| compound | system | theory | remark | share of the named motion in the band [%] |
|---|---|---|---|---|
| α-cristobalite SiO2(101) with 4.9 single silanols per nm² | band of the bend of OH bonded to Hf and Zr (the lower in wavenumber of 2 such; one mode per cell) at the reacting site after the step Hf-O-H* + Zr(NMe2)4 → Hf-O-Zr(NMe2)3* + HNMe2 (earlier: HfCl4 binds at O-H and loses Cl as HCl, then H2O replaces the grafted group's Cl with OH, releasing HCl (three times)), 1.6 nm² cell | r²SCAN+rVV10 | the product may have lower forms | 79 |